Calculated properties

compound  space group  system  method  remark  result  expt.
YLuCl6  -  isolated sheet, under an in-plane biaxial strain of +3%  r²SCAN  -  lowest optical phonon frequency at Γ (imaginary shown as negative) 54.89 1/cm  -
hcp Ni  -  -  GGA-PBEsol  -  lowest optical phonon frequency at Γ (imaginary shown as negative) 142.1 1/cm  -
SrFePt  Imma, No. 74  -  PET-OMat-S (machine-learned potential)  -  lowest optical phonon frequency at Γ (imaginary shown as negative) 68.26 1/cm  -
AlPO4  I-4, No. 82  biaxial ε∥ = -0.75%, (001) plane  MACE-MPA-0 (machine-learned potential)  -  lowest optical phonon frequency at Γ (imaginary shown as negative) 112.1 1/cm  -
SnO2  P42/nmc  -  GGA-PBE  doubtful  lowest optical phonon frequency at Γ (imaginary shown as negative) 35.24 1/cm; average ε∞ 6.117; direction-averaged n(0) 2.473  SnO2 (P42/mnm): refractive index = 1.997 (at 589 nm); SnO2 (rutile, P42/mnm): electronic permittivity = 4 (directional average)
SrTiO3  R3m, No. 160  -  PET-OMat-S (machine-learned potential)  -  lowest optical phonon frequency at Γ (imaginary shown as negative) 104.0 1/cm  -
MoCoNi2  F-43m, No. 216  -  EAM (force field)  -  lowest optical phonon frequency at Γ (imaginary shown as negative) 198.7 1/cm  -
CsLaSi4  Pmmm  -  PET-OMat-S (machine-learned potential)  -  lowest optical phonon frequency at Γ (imaginary shown as negative) 45.71 1/cm  -
InCu2BiSb2  R3m, No. 160  -  PET-OMat-S (machine-learned potential)  -  lowest optical phonon frequency at Γ (imaginary shown as negative) 34.42 1/cm  -
AlN  -  biaxial ε∥ = -2.4%, (0001) plane  SevenNet-l3i5 (machine-learned potential)  -  lowest optical phonon frequency at Γ (imaginary shown as negative) 226.8 1/cm  -
marcasite-type RuP2  Pnnm, No. 58  ε_[100] = +1%, uniaxial  GGA-PBEsol  -  lowest optical phonon frequency at Γ (imaginary shown as negative) 188.9 1/cm  -
MgZnO2  P-6m2  -0.5% biaxial strain in the (10-10) plane  GGA-PBEsol  -  lowest optical phonon frequency at Γ (imaginary shown as negative) 197.3 1/cm; average ε∞ 3.908; direction-averaged n(0) 1.977  -
LiPt2In3  R3m, No. 160  -  PET-OMat-S (machine-learned potential)  -  lowest optical phonon frequency at Γ (imaginary shown as negative) 41.47 1/cm  -
SnMoS4  P-6m2, No. 187  biaxial ε∥ = +2%, (0001) plane  PET-OMat-S+D3(BJ) (machine-learned potential)  -  lowest optical phonon frequency at Γ (imaginary shown as negative) -35.22 1/cm  -
CuCoAl2  Fm-3m, No. 225  -  GGA-PBE  -  lowest optical phonon frequency at Γ (imaginary shown as negative) 151.9 1/cm  -
Nb2S3Se  P3m1  -  GFN1-xTB (tight binding)  doubtful: it relaxed to a cell whose proportions differ from the given one's by over 8%  lowest optical phonon frequency at Γ (imaginary shown as negative) -47.57 1/cm  -
In2Ga2SSe3  P3m1, No. 156  biaxial ε∥ = -1%, (0001) plane  PBE+D3(BJ)  -  lowest optical phonon frequency at Γ (imaginary shown as negative) 19.49 1/cm  -
NiCoIn  P3m1  -  SevenNet-0 (machine-learned potential)  -  lowest optical phonon frequency at Γ (imaginary shown as negative) 68.55 1/cm  -
ZrSnSe4  P2/m, No. 10  -  PBE+D3(BJ)  -  lowest optical phonon frequency at Γ (imaginary shown as negative) 34.04 1/cm  -
Al4P3As  Amm2, No. 38  biaxial ε∥ = -2.4%, (001) plane  GFN1-xTB (tight binding)  -  lowest optical phonon frequency at Γ (imaginary shown as negative) 61.85 1/cm  -
ZrSiO4  F-43m  at 5 GPa  rigid-ion Morse (force field)  -  lowest optical phonon frequency at Γ (imaginary shown as negative) -111.3 1/cm  -
Hf2GeSiO8  R3m, No. 160  -  MACE-MPA-0+D3(BJ) (machine-learned potential)  -  lowest optical phonon frequency at Γ (imaginary shown as negative) -103.2 1/cm  -
Al4Ta3C6  R-3m, No. 166  -  PET-OMat-S (machine-learned potential)  -  lowest optical phonon frequency at Γ (imaginary shown as negative) 68.16 1/cm  -
TiSiC2  P6_3mc, No. 186  -  GGA-PBEsol  -  lowest optical phonon frequency at Γ (imaginary shown as negative) 73.00 1/cm  -
ScInN2  P4/mmm, No. 123  -  GGA-PBEsol  doubtful  lowest optical phonon frequency at Γ (imaginary shown as negative) 150.4 1/cm  -
InGaP2  P3m1, No. 156  -  GFN1-xTB (tight binding)  -  lowest optical phonon frequency at Γ (imaginary shown as negative) 54.09 1/cm  -
CdI2-type PtSe2  -  -  optB88-vdW  doubtful: it relaxed to a cell whose proportions differ from the given one's by over 8%  lowest optical phonon frequency at Γ (imaginary shown as negative) 160.4 1/cm  -
Ge3C  C2/m, No. 12  -  GGA-PBE  -  lowest optical phonon frequency at Γ (imaginary shown as negative) 88.09 1/cm  -
Ge2Ga2Te5  P-3m1, No. 164  -  LDA  -  lowest optical phonon frequency at Γ (imaginary shown as negative) -45.98 1/cm  -
D03 Fe3Al  -  under an applied pressure of 2.5 GPa  MEAM (force field)  -  lowest optical phonon frequency at Γ (imaginary shown as negative) 238.5 1/cm  -
In4Se3S  Pm-3m, No. 221  ε_[111] = +3%, uniaxial  PET-OMat-S (machine-learned potential)  -  lowest optical phonon frequency at Γ (imaginary shown as negative) -25.12 1/cm  -
tetragonal CsO2  -  under an applied pressure of 6 GPa  GGA-PBEsol  -  lowest optical phonon frequency at Γ (imaginary shown as negative) 194.7 1/cm  -